When Ta12MoO33 (C2, monoclinic) is calculated with r²SCAN, an upper bound, the energy gain from the polar distortion is 84.8 meV atom⁻¹ and the polarization switching barrier is 84.8 meV atom⁻¹.